compound  case  method  remark  log10 of the reactive sticking probability at 300 °C, assuming no blocking by the layer
the reaction CH3CH2OH* → CH2CH2OH* + H* on Mo(110) precovered with 2.3 acac per nm²  1.75 nm² cell, acac: acetylacetonate  harmonic transition-state theory on r2SCAN+rVV10//rev-vdW-DF2  the same calculation in rev-vdW-DF2 missed its lab check on clean surfaces' barriers; the layer has a lower arrangement that the search missed; any barrier to entering the layer is left out  -2.4
surface reaction Rh(CH₂CHCH₂)(CO)₂_ads → Rh(CH₂CHCH)(CO)₂_ads + H_ads on Rh(211) with 1.9 × 10¹⁴ cm⁻² of preadsorbed CH₂CHCH₂  cell cross-section 1.07 nm^2  harmonic transition-state theory on rev-vdW-DF2  this method missed its lab check on clean surfaces' barriers; may be too fast, as any rise to the separated fragments isn't counted  0.0
the reaction CH3CH(CH3)OH* → CH3CH(CH2)OH* + H* on Ru(0001) precovered with 2.9 PF3 per nm²  1.02 nm² cell  harmonic transition-state theory on rev-vdW-DF2  this method missed its lab check on clean surfaces' barriers; any barrier to entering the layer is left out; may be too fast, as any rise to the separated fragments isn't counted  -0.1
HCHO(ads) → CH₂(ads) + O(ads) on Ir(111) with 1.9 nm⁻² of preadsorbed hexafluoroacetylacetonate  1.61 nm² cell, hfac: hexafluoroacetylacetonate  harmonic transition-state theory on optB88-vdW//rev-vdW-DF2  the same calculation in rev-vdW-DF2 missed its lab check on clean surfaces' barriers; any barrier to entering the layer is left out  -5.7